an isolated pair of neutral Tc and Cs atoms, lowest electronic state found, head-on collision, by centre-of-mass energy | scalar-relativistic ωB97M-V (remark: not checked against measurements) | minimum internuclear distance at a collision energy of 1000 eV: 0.716 Å | minimum internuclear distance at a collision energy of 3000 eV: 0.515 Å
H atom elimination from ScHCl2 upon gas-phase electron capture to leave the ScCl2⁻ anion | ωB97M-V//ωB97X-D3(BJ) (remark: not checked against measurements) | reaction threshold energy from thermochemistry at 0 K: 1.40 eV
a-In-Zn-O (cation ratio In:Zn = 2:1), O atom (of a hydroxyl; neighbours Zn at 1.96 Å (which has 4 O), In at 2.30 Å (5 O), In at 2.49 Å (7 O); H at 0.984 Å; 0.98 Å from the defect) at interstitial H (charge -1; as a hydroxyl; nearest metals In at 2.3 Å, Zn at 2.3 Å, In at 2.4 Å, In at 2.5 Å and In at 2.9 Å) | HSE06 on r2SCAN geometries (remark: such values missed their lab check; a learned potential made the glass; it may ionize in a larger cell; metals trap two of the electrons, and in HSE06 such forms are almost never as stable as charge +1; includes a lasting rearrangement of the glass; the sign means little, as η is near 1) | NQCC C_Q for ¹⁷O: 4.54 MHz | asymmetry parameter η of the electric field gradient tensor: 0.99
gas-phase dissociative electron attachment e⁻ + SeEtCl → SeCl + C2H5⁻ | CCSD(T)//ωB97X-D3(BJ) (remark: not checked against measurements) | reaction threshold energy from thermochemistry at 0 K: 2.84 eV
gaseous Cu(hfac)(vtms), name: (hexafluoroacetylacetonato)(vinyltrimethylsilane)copper | ωB97X-D3(BJ) | energy of zero-point vibrations: 6.103 eV
gas-phase reaction CH3C(O)OH + cyclo[NHSiH2NHSiH2] → CH3C(O)OSiH2NHSiH2NH2, second reactant: a molecular model of a silazane ring of two Si; surface modeled: silicon nitride | ωB97X-D3(BJ) | interatomic distance of the former H–O bond in the product: 2.38 Å | Mayer's bond order for the ruptured hydrogen-oxygen bond in the reaction product: 0.00 | H-N distance in the product (new bond): 1.01 Å | Mayer bond order between the newly bonded H and N atoms in the product: 0.95 | Si-O distance in the product (new bond): 1.71 Å | Mayer bond order between the newly bonded Si and O atoms in the product: 1.00
tetragonal PbTiO3 (P4mm), As on Pb's site | hybrid DFT (HSE06) (remark: a further charge may be stable; this method missed its lab check) | highest stable charge state: 1 e | lowest stable charge state q: 0.00 e
molybdenum (#229), B_{i} | r2SCAN + defect scattering theory | Δρ0/c in the dilute limit: 5.06 μΩ cm per at.%
greenockite (cadmium sulfide), Zn_{i} | hybrid DFT (HSE06) (remark: a lower state may be missing; a charge may not be stable; this method missed its lab check on levels) | 300 K emission peak width (FWHM) for capture of a VBM hole by the +1 charge state: 0.48 eV
cobalt disilicide (#225), cubic fluorite phase, [110] tensile loading, zero lateral and shear stresses | DFT (r2SCAN) | strain energy at 1% tensile strain: 0.8 meV atom⁻¹ | strain energy at 2.5% tensile strain: 5.4 meV atom⁻¹ | strain energy at 5% tensile strain: 22.4 meV atom⁻¹ | strain energy at 7.5% tensile strain: 50.7 meV atom⁻¹ | strain energy at 10% tensile strain: 89.0 meV atom⁻¹ | strain energy at 12.5% tensile strain: 135.4 meV atom⁻¹
monoclinic hafnium oxide, Mn_{Hf}, total magnetic moment 3 μB for q = 0 and 4 μB for q = -1 | DFT (r2SCAN) (remark: the host also self-traps holes; such values missed their lab check) | 0 K emission peak width (FWHM) for capture of a VBM hole by the -1 charge state: 0.51 eV
gas-phase reaction SnH3(NEt2) → SnH2(NEt2) + H | a collision-limit estimate on ωB97M(2)//PBE0-D3(BJ) (remark: not checked against measurements) | log10 of the upper-bound first-order rate constant (s⁻¹) in the high-pressure limit at 200 °C: -16.6 | log10 of the upper-bound first-order rate constant (s⁻¹) in the high-pressure limit at 300 °C: -10.7 | log10 of the upper-bound first-order rate constant (s⁻¹) in the high-pressure limit at 400 °C: -6.7
clean TiN(100) vs. a-HfO2 with 6.7 OH/nm², initial uptake of MoO2Cl2 after the inhibitor butylphosphonic acid (100 Pa; a layer with a one-molecule gap in each cell wherever it stays), precursor gas at 10 Pa | transition-state theory on optB88-vdW//r2SCAN+rVV10 (no better than guessing on published processes) (remark: r2SCAN+rVV10 missed its lab check on sticking probabilities; first steps on ideal surfaces, not a film's selectivity; one patch of a glass that a learned potential made; the limits are for a further step that takes 1 s or no time; this approach missed its lab check on selectivity; uptake on HfO2 is rough; uptake on TiN(100) is rough) | log₁₀ of uptake rate on TiN(100) over HfO2 (lower limit, 250 °C): -5.5 | log₁₀ of uptake rate on TiN(100) over HfO2 (lower limit, 400 °C): -5.0 | log₁₀ of uptake rate on TiN(100) over HfO2 (lower limit, 550 °C): -4.4 | upper limit of the common logarithm of the ratio of the uptake rate on the (100) surface of TiN to that on HfO2 at 250 °C: -2.6 | upper limit of the common logarithm of the ratio of the uptake rate on the (100) surface of TiN to that on HfO2 at 400 °C: -2.2 | upper limit of the common logarithm of the ratio of the uptake rate on the (100) surface of TiN to that on HfO2 at 550 °C: -1.9
initially bare Si(100), with buckled dimers (p(2×2)), after adsorbing 6.8 HBr per nm², reaction HBr(g) → HBr(surface, split or whole), 1.18 nm² cell | HSE06//r2SCAN+rVV10 (remark: r2SCAN+rVV10 missed its lab check on metals; a rebuilt layer, which a real surface needn't reach) | average reaction energy from zero to this coverage: -1.67 eV | ΔEr averaged over the coverage interval starting at 5.1 nm⁻² and ending at this coverage: -0.42 eV
4H-silicon carbide, Zn_{Si}, 4H host, h site of the Si sublattice, -1 charge state, spin-1/2, near-Cs symmetry | DD-PBE0 on HSE06 geometries | total carbon spin population: 0.87 electrons | total silicon spin population: 0.05 electrons | total zinc spin population: 0.08 electrons
the gas-phase dissociation SnCl(NH2)2 → Sn(NH2)2 + Cl | r2SCAN-D4//ωB97X-D3(BJ) (remark: not checked against measurements) | bond dissociation energy at 0 K: 2.29 eV
an isolated pair of neutral Te and Bi atoms, lowest electronic state found, head-on collision, by centre-of-mass energy | scalar-relativistic r2SCAN (remark: not checked against measurements; lacks spin-orbit coupling, which matters here) | minimum internuclear distance at a collision energy of 1 eV: 2.122 Å | minimum internuclear distance at a collision energy of 3 eV: 2.037 Å | minimum internuclear distance at a collision energy of 10 eV: 1.856 Å | minimum internuclear distance at a collision energy of 30 eV: 1.617 Å | minimum internuclear distance at a collision energy of 100 eV: 1.317 Å
fluorinated α-Al2O3(0001), with 15.3 F per nm², reaction Al* + F* + Ga(NMe2)3(g) → Al(NMe2)* + GaF(NMe2)2(g) at a top Al atom (originally bonded to 3 O and 3 F), 1.37 nm² cell | HSE06-D3(BJ)//r2SCAN+rVV10 (remark: not checked against measurements) | reaction energy of the ligand uptake step: 1.14 eV
Ca-doped polar orthorhombic Hf0.5Zr0.5O2 (Pca2₁) with Ca on 3.12% of cation sites and charge-compensating vacancies on 1.56% of O sites, (001)-oriented film at +1% epitaxial strain, biaxial, one Zr16Hf15CaO63 special quasirandom structure, uniform switching through the t-phase | r2SCAN+rVV10 (remark: the tetragonal structure is no minimum here, so the path may pass by others) | mean anion shift relative to the cation sublattice: 0.514 Å | effective charge per anion over the polarisation reversal path: -1.92 e
α-quartz SiO2 (P3221), Pt on Si's site, in its lowest form at each charge | DD-r2SCAN (remark: the supercell may bias an open shell's anisotropy; not checked against measurements) | lowest principal value of the force dipole tensor at defect charge q = 0 (positive when it dilates the crystal): 0.2 eV | intermediate eigenvalue of the elastic dipole tensor in charge state 0 (positive for lattice expansion): 4.1 eV | largest principal value of the elastic dipole tensor in charge state 0 (positive for lattice expansion): 14.5 eV
hexafluoroacetylacetone (enol) adsorbed on bare rutile SnO2(110), coverage 0.78 per nm², reacted: split into C5HO2F6 (on Sn) and H (on O), 1 O-H bond opened | ωB97M-V//r2SCAN+rVV10 (remark: not checked against measurements; depends on the slab's thickness; other products may be lower) | reactive adsorption energy from the gas (negative if exothermic): -3.42 eV
aqueous conversion of H3PO4 and InCl2(NH2)(H2O) into NH3 and P(O)(OH)2(OInCl2(H2O)), 1 M in pure H2O, no dissociation, no explicit solvent waters | ωB97M-V/SMD//B3LYP-D4 (remark: checked against only a few measurements) | ΔG at 25 °C: 3.3 kJ/mol | ΔrE (electronic): -8.7 kJ/mol
bare (100) face of TiN, trimethoxy(phenyl)silane adsorbed, A = 1.16 nm², P = 10 Pa | transition-state theory on optB88-vdW//r2SCAN+rVV10 (remark: not checked against measurements; crowded by its periodic images) | log10 of the equilibrium site occupancy (fraction of sites) by the intact molecule at 250 °C, neglecting reactions: 0.0
S–Ag pair (neutral atoms, isolated), lowest state found, E(AB) − E(A) − E(B) | scalar-relativistic ωB97M-V (remark: not checked against measurements) | potential energy of interaction with the atoms 1.2 Å apart: 42.10 eV | potential energy of interaction with the atoms 1.3 Å apart: 26.60 eV | potential energy of interaction with the atoms 1.4 Å apart: 16.47 eV | potential energy of interaction with the atoms 1.5 Å apart: 9.734 eV | potential energy of interaction with the atoms 1.6 Å apart: 5.243 eV | potential energy of interaction with the atoms 1.8 Å apart: 0.315 eV
O at the Σ17 (410)[001] symmetric tilt grain boundary in fcc Cu, interstitial solute, 3.79×10¹⁴ atoms/cm² | DFT (r2SCAN) | d_min(O-Cu): 1.93 Å | q_Bader(O solute): -1.13 e | change in grain boundary normal expansion with respect to the clean boundary: 0.28 Å
amorphous multicomponent oxide with In, Ga and Zn cations in a mole ratio of 3:1:1, O atom (neighbours In at 2.02 Å (which has 5 O), In at 2.06 Å (6 O), In at 2.09 Å (6 O)), defect-free quenched configuration #4, spectral broadening 1 eV, measured ZnO peak used as the energy calibration standard | r2SCAN with half a core hole (remark: not checked against measurements; a learned potential made the glass) | absolute height of the 1st of 2 peaks in the oxygen K-edge absorption spectrum: 1.11 Mb | σ_abs at O K-edge peak 2 of 2: 0.70 Mb
the gas-phase dissociative electron attachment e⁻ + TaHCl3 → TaCl3 + H⁻ | r2SCAN-D4//ωB97X-D3(BJ) (remark: not checked against measurements; a ground state's spin is unsure) | reaction threshold energy from thermochemistry at 0 K: 2.13 eV
H2O2 + GeH2(OH)(SiH3) → H2O + GeH(OH)2(SiH3) (in water), 1 M in pure H2O, no dissociation, no explicit solvent waters | LC-ωPBE-D3(BJ)/SMD//B3LYP-D4 (remark: checked against only a few measurements) | ΔG at 25 °C: -375.7 kJ/mol
surface reaction AlH2(Me-amd)(ads) → AlH2(ads) + Me-amd(ads) on Ir(111), Me-amd: N,N'-dimethylacetamidinate | harmonic transition-state theory on r2SCAN+rVV10//rev-vdW-DF2 (remark: the same calculation in rev-vdW-DF2 missed its lab check on barriers) | log10 of the reactive sticking probability at 300 °C: 0.0
MgO (Fm-3m), vacancy of O, in its lowest form at each charge | DD-r2SCAN (remark: not checked against measurements) | elastic dipole P at charge 0, with Pij = P δij (positive for expansion of the host): 2.4 eV
amorphous multicomponent oxide with In, Ga and Zn cations in a mole ratio of 1:3:2, O atom (bonded to 1 In and 3 Zn; 3.47 Å from the defect) at interstitial H (charge -1; as a hydroxyl; nearest metals Ga at 2.4 Å, Zn at 2.5 Å, In at 3.1 Å, Ga at 3.4 Å and Zn at 3.7 Å) | HSE06 on r2SCAN geometries (remark: such values missed their lab check; a learned potential made the glass; it may ionize in a larger cell; metals trap two of the electrons, and in HSE06 such forms are almost never as stable as charge +1) | NQCC C_Q for ¹⁷O: -3.00 MHz
wurtzite AlN with B on 8.33% of the cation sites, with the dopants filling whole columns along c, stress-free, Al44B4N48 cell, uniform polarization reversal through the layered hexagonal structure | DFT (r2SCAN) | Ps along c (ΔP/2): 138.2 μC/cm2